## orthorhombic ZnGa2SiN4 (Pmn21)
r2SCAN results
magnetic moment: 0.00 μB/atom

## BeP2 (P21/c)
HSE06 results
magnetic moment: 0.00 μB/atom

## Ir4Sb9As3 (R3)
r²SCAN+rVV10 results
magnetic moment: 0.00 μB/atom

## Zn3BeS4 (R3m)
r²SCANh results
magnetic moment: 0.00 μB/atom